First-principles data

Formula & Case & Functional & Remark & Ru 3d5/2 XPS peak position on a Fermi-referenced binding-energy scale calibrated with one measured line [eV] & ΔBE(Ru 3d5/2) vs. the substrate peak [eV] \\
\hline
adsorbate-free Ru(0001) & surface Ru atom (bonded to 9 Ru, and to 2 C and Cr of the adsorbate; 0.1 Å above the adsorbate-free surface's top heavy atom; one of 2 alike) beside reacted Cr(CO)6 (split into C4CrO4 (on Ru) and 2 × CO (on Ru)), adsorption density 0.99 nm⁻² & PBEsol ΔSCF on r2SCAN+rVV10 geometries & its lab check passed, but had no case like this; other products may be lower & 279.74 & -0.25 \\